(cyclopentadienyl)tris(dimethylamido)hafnium adsorbed on a full inhibitor layer of aniline (bound by aniline + OH* → C6H6N* + H2O; 4.2 per nm²) on amorphous HfO2 surface with an OH density of 6.7 nm⁻² (1.19 nm² cell, gas at 10 Pa) was studied in transition-state theory on HSE06-D3(BJ)//r2SCAN+rVV10 (remark: not checked against measurements; one patch of a glass that a learned potential made; with estimated vibrations), where its base-10 logarithm of the equilibrium fractional coverage of the intact adsorbate at 250 °C, without reactions equals -8.5.
Bis(ethylcyclopentadienyl)ruthenium adsorbed on a full inhibitor layer of bis(dimethylamino)dimethylsilane (bound by SiMe2(NMe2)2 + H* → SiC4H12N* + C2H7N; 1.4 per nm²), less one molecule per cell, on Cu2O(100) with 5.6 bridging OH per nm² (a model of copper's native oxide) (1.43 nm² cell, gas at 10 Pa) was studied in transition-state theory on r2SCAN+rVV10 (remark: not checked against measurements; with estimated vibrations), where its base-10 logarithm of the equilibrium fractional coverage of the intact adsorbate at 250 °C, without reactions equals -2.9.
Within transition-state theory on r2SCAN+rVV10, tris(acetylacetonato)ruthenium adsorbed on a full inhibitor layer of (dimethylamino)trimethylsilane (bound by SiMe3(NMe2) + H* → SiC3H9* + C2H7N; 2.8 per nm²) on amorphous SiO2 with 4.1 OH per nm² (1.45 nm² cell, gas at 10 Pa) (remark: not checked against measurements; crowded by its periodic images; one patch of a glass that a learned potential made; the slab has a lower form; with estimated vibrations) is found to have a base-10 logarithm of the equilibrium fractional coverage of the intact adsorbate at 250 °C, without reactions of -8.0.
Within transition-state theory on r2SCAN+rVV10, bis(acetylacetonato)dioxomolybdenum adsorbed on a full inhibitor layer of butanethiol (bound by BuSH → C4H9S* + ½ H2; 5.9 per nm²) on clean Mo(110) surface (1.54 nm² cell, gas at 10 Pa) (remark: not checked against measurements; with estimated vibrations) is found to have a base-10 logarithm of the equilibrium fractional coverage of the intact adsorbate at 250 °C, without reactions of -7.7.
(1,3-cyclohexadiene)(p-cymene)ruthenium adsorbed on a full inhibitor layer of acetic acid (bound by AcOH → C2H3O2* + ½ H2; 7.6 per nm²), less one molecule per cell, on clean Ru(0001) surface (1.57 nm² cell, gas at 10 Pa) was studied in transition-state theory on r2SCAN+rVV10 (remark: not checked against measurements; with estimated vibrations), where its base-10 logarithm of the equilibrium fractional coverage of the intact adsorbate at 250 °C, without reactions equals -10.3.
Within transition-state theory on r2SCAN+rVV10, bis(ethylcyclopentadienyl)ruthenium adsorbed on a full inhibitor layer of pyrrole (bound by pyrrole → C4H4N* + ½ H2; 3.9 per nm²), less one molecule per cell, on clean (100)-oriented TiN surface (1.78 nm² cell, gas at 10 Pa) (remark: not checked against measurements; the adsorbed precursor has a lower state, perhaps behind a barrier; the inhibitors move aside, over an unknown barrier; with estimated vibrations) is found to have a base-10 logarithm of the equilibrium fractional coverage of the intact adsorbate at 250 °C, without reactions of -4.3.
Within transition-state theory on optB88-vdW//r2SCAN+rVV10, MoO2Cl2 adsorbed on a full inhibitor layer of (dimethylamino)trimethylsilane (bound by SiMe3(NMe2) → SiC5H14N* + ½ H2; 2.0 per nm²), less one molecule per cell, on clean W(110) surface (1.48 nm² cell, gas at 10 Pa) (remark: not checked against measurements; the adsorbed precursor has a lower state, perhaps behind a barrier; with estimated vibrations) is found to have a base-10 logarithm of the equilibrium fractional coverage of the intact adsorbate at 400 °C, without reactions of 0.0.
Within transition-state theory on optB88-vdW//r2SCAN+rVV10, MoO2Cl2 adsorbed on a full inhibitor layer of CF3COOH (bound by CF3COOH + NH2* → C2O2F3* + NH3; 3.4 per nm²), less one molecule per cell, on amorphous Si3N4 with 4.3 NH2 and 4.3 NH per nm² (1.16 nm² cell, gas at 10 Pa) (remark: not checked against measurements; one patch of a glass that a learned potential made; the slab has a lower form; with estimated vibrations) is found to have a base-10 logarithm of the equilibrium fractional coverage of the intact adsorbate at 400 °C, without reactions of -6.2.
MoO2Cl2 adsorbed on a full inhibitor layer of (diethylamino)trimethylsilane (bound by SiMe3(NEt2) + H* → SiC3H9* + C4H11N; 2.7 per nm²), less one molecule per cell, on amorphous Al2O3 surface with an OH density of 7.2 nm⁻² (1.11 nm² cell, gas at 10 Pa) was studied in transition-state theory on r2SCAN+rVV10 (remark: not checked against measurements; one patch of a glass that a learned potential made; the slab has a lower form; with estimated vibrations), where its base-10 logarithm of the equilibrium fractional coverage of the intact adsorbate at 400 °C, without reactions equals -4.3.
3-hexyne adsorbed on amorphous WO3 with an OH density of 4.1 nm⁻², as a model of native W oxide (1.46 nm² cell, gas at 10 Pa) was studied in transition-state theory on optB88-vdW//r2SCAN+rVV10 (remark: not checked against measurements; one patch of a glass that a learned potential made), where its base-10 logarithm of the equilibrium fractional coverage of the intact adsorbate at 250 °C, without reactions equals -3.6.
Tricarbonyl(trimethylenemethane)ruthenium adsorbed on a full inhibitor layer of butanethiol (bound by BuSH → C4H9S* + ½ H2; 6.1 per nm²) on clean Co(0001) surface (1.47 nm² cell, gas at 10 Pa) was studied in transition-state theory on rev-vdW-DF2//r2SCAN+rVV10 (remark: not checked against measurements; with estimated vibrations), where its base-10 logarithm of the equilibrium fractional coverage of the intact adsorbate at 250 °C, without reactions equals -12.3.
Tricarbonyl(2,3-dimethylbutadiene)ruthenium adsorbed on a full inhibitor layer of 3-hexyne (bound by hexyne → C6H9* + ½ H2; 2.7 per nm²) on clean Cu(111) surface (1.48 nm² cell, gas at 10 Pa) was studied in transition-state theory on rev-vdW-DF2//r2SCAN+rVV10 (remark: not checked against measurements; with estimated vibrations), where its base-10 logarithm of the equilibrium fractional coverage of the intact adsorbate at 250 °C, without reactions equals -10.4.